Computed values

formula & system & functional & remark & effective CN in cation plane 1, numbered from the surface inward and averaged over both faces & effective CN in cation plane 2, numbered from the surface inward and averaged over both faces & effective CN in cation plane 3, numbered from the surface inward and averaged over both faces & effective CN in cation plane 4, numbered from the surface inward and averaged over both faces \\
\hline
slab model of the tetragonal HfO$_{2}$ (100) surface (P42/nmc, free-standing, 8 cation layers) & clean surfaces, biaxial strain ε = +1.5%, indices of the 3.6 × 3.6 × 5.2 Å bulk cell & r2SCAN+rVV10 & not checked against measurements; the film left that phase as it relaxed, and what it became depends on the search & 5.5 & 6.4 & 6.2 & 6.3 \\